Q: What does DFT-r2SCAN give for trigonal Hg$_{5}$MgSe$_{4}$Te$_{2}$ (space group P3m1) (constrained to the MgCd$_{5}$Se$_{4}$Te$_{2}$ lattice)?
A: The wavenumber of the lowest-lying optical phonon at the Brillouin zone centre (negative if imaginary) is 13.57 1/cm.

Task: estimate the PET-OMat-S (machine-learned potential) result for orthorhombic ordered Hg$_{0.5}$Zn$_{0.5}$S (space group Pmc2$_{1}$).
Answer: bulk elastic modulus 58 GPa

Task: estimate the r2SCAN+SOC result for cubic IrW$_{3}$ (space group Pm-3n) (constrained to the Cr$_{3}$Ir lattice).
Answer: computed bandgap energy 0.00 eV
Experiment gives unstrained IrW3 (phase not stated) a band gap of 0 eV (a metal, no gap).

Q: What does DFT-HSE06 give for Ta2CO (space group P4/mmm) (on the lattice of Zr2CO)?
A: The density of states within about 0.2 eV of the Fermi energy is 0.436 states/eV per atom and the average Fermi velocity is 6.785 10⁵ m/s.

Task: estimate the PET-OMAD-S (machine-learned potential) result for orthorhombic Mo$_{5}$Ta (space group Cmmm) (+2% biaxial strain parallel to (001)) (remark: without LO-TO splitting).
Answer: ω$_{max}$(Γ) 248 1/cm

Q: What does DFT-HSE06 give for Al3NPSb (space group Cm)?
A: The density of states within about 0.4 eV of the Fermi energy is 0.090 states/eV per atom.

Q: What does PET-MAD-S 1.6 (machine-learned potential) give for tetragonal ordered LiMg$_{0.5}$Cd$_{0.5}$Sb (space group P-4m2)?
A: The volume per atom is 24.6 Å^3/atom.

Q: What does EAM (force field) give for PtAgCu (space group P3m1)?
A: The wavenumber of the lowest-lying optical phonon at the Brillouin zone centre (negative if imaginary) is 64.33 1/cm.

Task: estimate the AM05 result for orthorhombic ordered In$_{0.8}$Ga$_{0.2}$N (space group Immm).
Answer: volume per atom 11.9 Å^3/atom

Q: What does DFT-HSE06 give for rhombohedral ZnNa$_{3}$F$_{6}$ (space group R3) (constrained to the Na$_{3}$HgF$_{6}$ lattice)?
A: The computed bandgap energy is 0.00 eV.

Q: What does DFT-PBEsol give for rhombohedral HfMg$_{2}$GeSe$_{6}$ (space group R3) (remark: without LO-TO splitting)?
A: The ω$_{max}$(Γ) is 243 1/cm.

Q: What does r2SCAN+rVV10 give for triclinic MoN$_{2}$F$_{4}$ (space group P-1) (-1.6% [100] uniaxial strain)?
A: The wavenumber of the lowest-lying optical phonon at the Brillouin zone centre (negative if imaginary) is 31.67 1/cm.